Calculated properties

compound	symmetry	functional	calculated density [g/cm^3]	decomposition energy ΔEd (compound minus competing phases) [meV/atom]	cohesive energy Ec [eV per atom]	lab value
Hg3TeI4	P1	DFT-r2SCAN	6.23	9	1.42	Hg3TeI4 (cubic, F-43m): density 7.03 g/cm³ (experimental; cation-deficient cell Hg2.48Te0.8I3.2)